Calculated properties

A Ga atom (bonded to 4 O at 1.80 to 1.93 Å) in low-density non-crystalline InGaZnO4 (mass density 5.53 g/cm³) (quenched structure 7, no defects) was studied in LAK on r²SCAN geometries (remark: such values missed their lab check; a learned potential made the glass), where its ⁷¹Ga QCC (C_Q) equals 17.1 MHz.